DFT results

At the transition-state theory with Eckart tunneling on r2SCAN-D4//ωB97X-D3(BJ) level, the gas-phase abstraction by CH$_3$ from the ruthenium complex Ru(cymene)(chd), yielding Ru(cyclo[C(CH(CH$_2$)(CH$_3$))CHCHC(CH$_3$)CHCH])(chd) and CH$_4$ (chd: 1,3-cyclohexadiene, cymene: p-cymene) (remark: not checked against measurements) shows a log10 rate constant (cm3 molecule-1 s-1, 100 °C, high-P limit) of -17.7, a log10 rate constant (cm3 molecule-1 s-1, 200 °C, high-P limit) of -16.9, a log10 rate constant (cm3 molecule-1 s-1, 300 °C, high-P limit) of -16.3 and a log10 rate constant (cm3 molecule-1 s-1, 400 °C, high-P limit) of -15.9. According to transition-state theory with Eckart tunneling on PW6B95-D3(BJ)//ωB97X-D3(BJ), the gas-phase ligand exchange SiH$_2$I$_2$ + Si(CH$_3$)$_3$(N(CH$_3$)$_2$) → SiHI$_2$N(CH$_3$)$_2$ + SiH(CH$_3$)$_3$ (remark: not checked against measurements) has a log10 rate constant (cm3 molecule-1 s-1, 100 °C, high-P limit) of -28.8, a log10 rate constant (cm3 molecule-1 s-1, 200 °C, high-P limit) of -26.3, a log10 rate constant (cm3 molecule-1 s-1, 300 °C, high-P limit) of -24.7 and a log10 rate constant (cm3 molecule-1 s-1, 400 °C, high-P limit) of -23.5. At the transition-state theory with Eckart tunneling on ωB97M-V//ωB97X-D3(BJ) level, HBr oxidative addition at Rh(Me-amd)(CO)$_2$ forming RhH(Me-amd)Br(CO)$_2$ in the gas phase (Me-amd: N,N'-dimethylacetamidinate) (remark: this method missed its lab check on rates; may be far slower at low pressure) shows a log10 rate constant (cm3 molecule-1 s-1, 100 °C, high-P limit) of -19.6, a log10 rate constant (cm3 molecule-1 s-1, 200 °C, high-P limit) of -18.3, a log10 rate constant (cm3 molecule-1 s-1, 300 °C, high-P limit) of -17.5 and a log10 rate constant (cm3 molecule-1 s-1, 400 °C, high-P limit) of -16.9. According to transition-state theory with Eckart tunneling on PBE0-D3(BJ)//ωB97X-D3(BJ), the gas-phase protolysis SnCl4 + HN(CH3)2 → Sn(N(CH3)2)Cl3 + HCl (remark: the same calculation in ωB97M-V missed its lab check on rates) has a log10 rate constant (cm3 molecule-1 s-1, 100 °C, high-P limit) of -18.9, a log10 rate constant (cm3 molecule-1 s-1, 200 °C, high-P limit) of -17.7, a log10 rate constant (cm3 molecule-1 s-1, 300 °C, high-P limit) of -17.1 and a log10 rate constant (cm3 molecule-1 s-1, 400 °C, high-P limit) of -16.7.